{"formula": "NiSn(BO3)2", "sg": "R-3", "xc": "r²SCAN+U", "bulk modulus B [GPa]": 176}